CaScSn2 (Amm2, no. 38) was studied in DFT-r2SCAN, where its electronic DOS at the Fermi energy equals 0.68 per eV per atom.
BaSrIrO4 (I4mm, no. 107) was studied in DFT-r2SCAN, where its C_abs/V of a small sphere in water (400–700 nm) equals 5.6 μm²/μm³ and its C_abs/V of a small sphere in water (700–1350 nm) equals 14 μm²/μm³.
Within DFT-r2SCAN, Sr5Sn4 (C2/m, no. 12) is found to have a reflectance at 450 nm of 49 %, a reflectance at 550 nm of 47 %, a reflectance at 633 nm of 46 % and a reflectance at 650 nm of 46 %.
Within DFT-r2SCAN, ScIr4ZnGa2 (P4/mmm) is found to have a DOS at the Fermi level (SOC included) of 0.16 per eV per atom.
Within DFT-r2SCAN, Cr6AlGe (Pm-3, no. 200) is found to have a Cr-3d N(EF) per eV per Cr atom of 0.47, an Al-3p N(EF) per eV per Al atom of 0.12, a Ge-4s N(EF) per eV per Ge atom of 0.017 and a Ge-4p N(EF) per eV per Ge atom of 0.090.
Within DFT-r2SCAN, SrFe2C2 (I4/mmm, no. 139) is found to have a reflectance at 450 nm of 33 %, a reflectance at 550 nm of 42 %, a reflectance at 633 nm of 47 % and a reflectance at 650 nm of 47 %.
SmCoSb3 (Pbcm, no. 57) was studied in DFT-r2SCAN, where its nearest-neighbour Co–Sb distance equals 2.56 Å, its Sb–Sb nearest-neighbor distance equals 3.00 Å and its nearest-neighbour Sm–Sb distance equals 3.19 Å.
Within DFT-r2SCAN, FeGeOTe (P212121) is found to have an effective mass of electrons of 0.21 mₑ.